RPBE ΔSCF on r²SCAN+rVV10 geometries run on Pd(111) (clean surface), surface Pd atom (bonded to 9 Pd, and to N of the adsorbate; 0.1 Å above the adsorbate-free surface's top heavy atom) beside intact adsorbed pyridine, coverage 0.95 per nm² (remark: its lab check passed, but had no case like this) finished: EB(Pd 3d5/2) (EF = 0, calibrated to one experimental line) = 335.22 eV, Pd 3d5/2 core-level shift with respect to the substrate line = 0.14 eV